DFT results

Formula & Space group & System & Functional & Remark & Result \\
\hline
Ir/o-Hf$_{0.5}$Zr$_{0.5}$O$_2$/Ir stack in short circuit ((001)-oriented Pca2_1 film, (110)-oriented metal) & - & 8 cation planes thick, ordered alloy, fcc Ir strained to fit the film, abrupt single-domain model, polarization counted from cubic fluorite, polarized from bottom to top, with one O vacancy in the outermost layer at the bottom interface, one per 79 Å², neutral cell, planes counted from the interface that the polarization points away from & r²SCAN+rVV10 & not checked against measurements & out-of-plane polar cation-anion offset in cation plane 2 0.30 Å; out-of-plane polar cation-anion offset in cation plane 3 0.31 Å; out-of-plane polar cation-anion offset in cation plane 4 0.31 Å; out-of-plane polar cation-anion offset in cation plane 5 0.31 Å; out-of-plane polar cation-anion offset in cation plane 6 0.32 Å; out-of-plane polar cation-anion offset in cation plane 7 0.33 Å \\
gaseous SI2 & - & name: sulfur diiodide & B2GP-PLYP-D3(BJ)//ωB97X-D3(BJ) & not checked against measurements & vertical ionization energy 8.60 eV; vertical electron affinity 1.32 eV; adiabatic electron affinity 2.20 eV; anion vertical detachment energy 2.88 eV \\
amorphous gallium zinc oxide with an atomic Ga:Zn ratio of 1:5 & - & Zn atom (bonded to 4 O at 1.95 to 2.06 Å) (the higher in coupling of 2 such), quenched sample no. 2, free of defects & r2SCAN & such values missed their lab check; a learned potential made the glass & quadrupole coupling C_Q of ⁶⁷Zn 22.2 MHz; field-gradient asymmetry η 0.21 \\
amorphous indium gallium oxide with an atomic In:Ga ratio of 1:1 & - & O atom (neighbours In at 2.17 Å (which has 5 O), In at 2.20 Å (5 O), In at 2.31 Å (7 O), In at 2.33 Å (6 O); 3.06 Å from the defect) at an O vacancy (charge +1; the missing O was bonded to 3 In and 1 Ga; nearest metals In at 2.1 Å, In at 2.2 Å, In at 2.5 Å, Ga at 3.2 Å and Ga at 3.2 Å) & LAK on r²SCAN geometries & not checked against measurements; a learned potential made the glass; this form is never the stable one in HSE06 & isotropic ¹⁷O hyperfine coupling -47.9 MHz; principal ¹⁷O hyperfine value (smallest in size) -41.3 MHz; principal ¹⁷O hyperfine value (middle in size) -41.6 MHz; principal ¹⁷O hyperfine value (largest in size) -61.0 MHz \\
MoSi$_2$ & I4/mmm, no. 139 & B randomly substituted for Si, 9% of Si sites, equivalent to 5.8 per 100 total lattice sites, no thermal vibrations, isotropic average & LDA + Kubo-Greenwood on PBEsol geometries & not checked against measurements; over 15% unsure, as the sampled cells differ; the extrapolation to zero broadening is over 20% unsure; the host has few or slow carriers, so it may be off severalfold & residual resistivity 40.6 μΩ cm; residual resistivity per defect concentration 7.0 μΩ cm per % of sites \\
YF3(010) & - & reaction Y(Me2amd)* + F* + H(Me2amd)(g) → Y(Me2amd)2* + HF(g) (Me2amd = N,N'-dimethylacetamidinate) at a top Y atom (originally bonded to 8 F), 1.66 nm² cell & rev-vdW-DF2//r²SCAN+rVV10 & not checked against measurements; a state may be metastable & reaction energy of the ligand's uptake 0.91 eV \\
CHCHCHC/γ-TiAl(110) (Al-terminated) & - & - & rev-vdW-DF2 & - & net Bader charge on the adsorbate -3.23 e; work function change on adsorption (one adsorbate per 1.37 nm²) -0.21 eV; highest harmonic wavenumber of the adsorbate 3032 cm-1 \\
180° (010) wall between ferroelectric domains of Pca21 orthorhombic HfO$_2$ & - & tetragonal pattern kept, polar layers shifted by half a cell, +2% biaxial strain perpendicular to the polar axis & r²SCAN+rVV10 & not checked against measurements & wall energy 298.3 mJ/m²; barrier for the whole wall to move one step (with oxygen staying in its cation tetrahedron) 26.6 mJ/m²; field that removes the barrier for the whole wall to move at 0 K (with oxygen staying in its cation tetrahedron) 2.1 MV/cm; change in polarization across the wall (with oxygen staying in its cation tetrahedron) 93.4 μC/cm²; expansion across the wall 13 pm \\
thermal ALD of NiSi on Ni/Si-terminated NiSi(111) from Ni(acac)2, then Si3H8 & - & doses: 10 Pa for 2 s then 100 Pa for 10 s, with 5 s purges, acac: acetylacetonate & a mean-field microkinetic model on rev-vdW-DF2 (worse than guessing on published processes) & this model missed its lab check; growth from the precursor alone may be false; the model has no sink for the precursor's carbon, so any that stays limits growth; saturation is unsure, as dense layers rebuild the surface; no growth of NiSi, with solid C favoured; that may be false, as this functional puts deposition too far uphill & net Ni growth per cycle (200 °C) 0.00 atoms/nm²; net Si growth per cycle (200 °C) 0.00 atoms/nm² \\
a regular In-O bond near the interface of amorphous Al2O3 on amorphous InGaZnO4 & - & 3.3 Å into the amorphous InGaZnO4 from interface 2, total charge 0, reaction: In-O + H2O → In-OH + H-O & RPBE & one path at one site in one model; may include a change elsewhere in the stack; not checked against measurements & energy of the initial state relative to the neutral site alone and H2O in the gas 0.55 eV; energy of the transition state relative to the neutral site alone and H2O in the gas 1.16 eV \\
gaseous TiF⁻ & - & triplet, anion of: titanium monofluoride & PBE0-D3(BJ)//ωB97X-D3(BJ) & the singlet is spin-contaminated, so the true gap is probably about twice this & electronic energy of the singlet relative to the triplet 0.39 eV \\
bare Cu(111) & - & ordered monolayer of the thiol C4H10S (R-SH → RS* + ½ H2, R = butyl), 3.64 molecules per nm², 1 per cell & rev-vdW-DF2 & without the metal adatoms that real thiolates bind & number of gauche bonds in the tails 0 per cell; mean number of bonds to the surface 3 per molecule; mean bond length from the molecule's S to the surface's Cu 2.48 Å \\
a-Si$_3$N$_4$ surface bearing 4.3 NH$_2$ groups and 4.3 NH groups per nm² & - & reaction N-H* + PCl3 → N-PCl2* + HCl, in-plane cell area 1.16 nm², pressure of the gas 10 Pa & transition-state theory on ωB97M-V//r²SCAN+rVV10 & r2SCAN+rVV10 missed its lab check on sticking probabilities; its edge-sharing tetrahedra may be unusually reactive; one patch of a glass that a learned potential made; the adsorbed by-product has given its proton to another atom; the adsorbed molecule has a nearly broken bond; the slab has a lower form & log10 of the net rate per site in s⁻¹, ignoring competing reactions (150 °C) 3.4; log10 of the net rate per site in s⁻¹, ignoring competing reactions (250 °C) 2.7; log10 of the net rate per site in s⁻¹, ignoring competing reactions (350 °C) 2.2; log10 of the net rate per site in s⁻¹, ignoring competing reactions (450 °C) 1.9 \\
ZrB$_{12}$ & Fm$\bar{3}$m, no. 225 & r2SCAN-relaxed structure & r2SCAN & - & mean Fermi velocity 11.8 ×10⁵ m/s \\
YRh$_3$Si$_2$ & Imma, no. 74 & at the r2SCAN equilibrium geometry, lattice constants ordered c < a < b & HSE06 + Boltzmann transport with a constant mean free path & the same calculation in r2SCAN missed its lab check; so anisotropic that a polycrystal's value can lie far from the mean & apparent carrier density from the size of the mean Hall coefficient at 295 K 0.285 ×10²² cm⁻³; Hall mobility at 295 K per nm of mean free path 5.05 cm²/(V s) \\
interfacial Ta at coincident Ru(0001)/3C-SiC(111) (Si-terminated) & - & solute coverage 1 atom per 0.76 nm², 4:3 coincidence cell, 30° rotation, SiC strained 1.4% and 1.4% & r2SCAN & not checked against measurements; an idealized interface, with no sites tried inside the SiC; a lower, rearranged form on a fracture surface isn't counted; includes a transfer of charge that parted faces wouldn't have & free-surface segregation energy from a substitutional site in bulk Ru (negative if bound) (solute on the SiC fracture surface) 2.14 eV \\
amorphous silicon oxycarbide with 9% C and no H (modelled as Si42C10O64) & - & one NH3 molecule, at one cell's lowest site, centred 2.31 Å from the nearest atom of the undisturbed glass, closest contact N to Si 2.00 Å & rev-vdW-DF2 on r²SCAN+rVV10 geometries & not checked against measurements; the glass is a bond-switching model; for the intact gas, which may also react with the glass & solution energy (from the free gas, negative if bound) -1.07 eV \\
Hf$_5$Rh$_2$In$_4$ & Pbam, no. 55 & at the r2SCAN equilibrium geometry, lattice constants ordered c < a < b & PBEsol + Boltzmann transport with a constant mean free path & the same calculation in r2SCAN missed its lab check; the mean Hall coefficient's sign depends on the scattering that is assumed; may not be converged; so anisotropic that a polycrystal's value can lie far from the mean & apparent carrier density from the size of the mean Hall coefficient at 295 K 0.582 ×10²² cm⁻³; Hall mobility at 295 K per nm of mean free path 3.14 cm²/(V s) \\
Pt_2 on TiN(111):O, with O in all sites of the next N layer & - & - & r²SCAN+rVV10 & an idealized termination; this method missed its lab check; reactions weren't searched for, so a lower one may exist & energy of a form that breaks surface bonds, relative to the lowest intact form -2.30 eV \\
PdSi & Pnma, no. 62 & 0.2 at% Si above stoichiometry & PBEsol + transition-state theory with r²SCAN vibrations & the same calculation in r2SCAN missed its lab check on diffusion in compounds; a lower path may exist & Arrhenius activation energy at 300 °C of the net-transport (not tracer) diffusivity of Si (along c) 2.56 eV; log10 of the net-transport (not tracer) diffusivity of Si in cm²/s at 100 °C (along c) -34.4; log10 of the net-transport (not tracer) diffusivity of Si in cm²/s at 300 °C (along c) -22.7; log10 of the net-transport (not tracer) diffusivity of Si in cm²/s at 400 °C (along c) -19.4 \\
initially bare Mo(100), after adsorbing 15.2 S per nm² & - & 0.79 nm² cell & RPBE//r²SCAN+rVV10 & a rebuilt layer, which a real surface needn't reach; r2SCAN+rVV10 missed its lab check on level shifts; r2SCAN+rVV10's magnetism here may be an artefact & work function 5.00 eV; change in work function from the unmodified surface 1.10 eV \\
reaction Zr(cyclo[CCHCHCHCH])* → Zr* + cyclo[CCHCHCHCH]* on Si-terminated ZrSi2(021) (axes c < a < b) & - & - & r²SCAN+rVV10//rev-vdW-DF2 & this method puts whole depositions too far uphill & reaction energy (each species adsorbed separately) 1.06 eV \\
Pca2₁ ZrO$_2$ with 6.25% Ba on cation sites, compensated by vacancies on 3.12% of O sites & - & zero stress, single Zr$_{30}$Ba$_2$O$_{62}$ SQS, homogeneous polarization switching via Pbcm, O ions crossing the cation planes & LDA & the same calculation in r2SCAN+rVV10 missed its lab check; real films switch at far lower fields & intrinsic coercive field from the path's steepest slope (forward) 15.4 MV/cm; intrinsic coercive field from the path's steepest slope (backward) 15.4 MV/cm \\
gaseous tmeda & - & tmeda: tetramethylethylenediamine & PBE0-D3(BJ) & - & dipole moment 0.55 D; HOMO energy -6.03 eV; calculated HOMO-LUMO gap 5.83 eV; zero-point energy 585.1 kJ/mol; standard entropy at 298 K 399 J/(mol K) \\